{"compound": "TaMo3SeS5Te2", "space_group": "Cm", "method": "rVV10", "volume [Å3/atom]": 21}